DFT results

- sodium beryllium arsenide NaBeAs [P6_3/mmc], (10-10) plane strained biaxially by -2%: HSE06 calculated bandgap energy 1.84 eV